Simulation summary

r²SCAN gives LaRh$_2$Al$_3$ in Cmcm a crystal density of 6.40 g cm⁻³, an E$_{hull}$ (compound itself excluded from the hull) of 29 meV atom⁻¹, an energy of cohesion of 5.18 eV per atom and a DOS at E$_F$ of 0.45 per eV per atom.
AFQMC on cohesion (with the RPA's size correction) predicts that LiCdBO$_3$ in P-1 has an AFQMC atomization energy per atom of 5.01 eV per atom and a relative correlation contribution to the cohesive energy of 31 %.
r2SCAN+rVV10 gives NaZnP in P63/mmc a mean atomic volume of 20 Å³ per atom.
r²SCAN gives BaAuPb in P6$_3$/mmc a mean atomic volume of 31 Å³ per atom.
r2SCAN+rVV10 predicts that CuInS2 in P3m1 has a total magnetic moment per atom of 0.0 μ_B/atom.
r2SCAN+rVV10 predicts that Rb$_2$AgPdCl$_6$ in Fm-3m (remark: the magnetic order is undecided) has a largest local moment of 0.35 Bohr magnetons, a saturation magnetisation μ_0M_s of 0.03 T, an absolute spin polarisation at the Fermi level of 6 % and an E(lowest non-FM order) − E(FM) of -10.1 meV per magnetic atom.
r²SCAN predicts that Ca$_2$BN$_2$(N$_3$) in P2/m has a computed band gap E$_g$ of 1.2 eV.
r²SCAN gives NaRuAsO$_6$ in C2 a ΔE$_f$ of -1.2 eV per atom.